La₂Au₂Ga(1 0 0) slab in P4/mbm, 11.8 Å thick film
functional: HSE06
work function: 2.94 eV

PrTiGe in P4/nmm, (100) surface, 4.0 Å film
functional: PBEsol
mean distance to the nearest neighbour: 2.715 Å
distance between the film's outermost nuclei: 2.335 Å
shortest distance between two atoms: 2.612 Å

PtGeTe(0 0 1) slab in P2₁3, 15.6 Å thick film
functional: r2SCAN
mean distance to the nearest neighbour: 2.532 Å
distance between the film's outermost nuclei: 14.27 Å
shortest distance between two atoms: 2.385 Å

In4GaPSb4 in Cm, (010) surface, 6.7 Å film
functional: HISS
ionization energy: 5.24 eV